Simulation summary

W2MgCdO8 in #3 by PBE => mean interatomic distance between tungsten and its 4 nearest neighbouring atoms 1.862 Å